crystal & space group & method & remark & highest zone-center phonon [cm⁻¹] \\
\hline
MgAl2SnAs4 & I-42m & HSEsol & without LO-TO splitting & 361 \\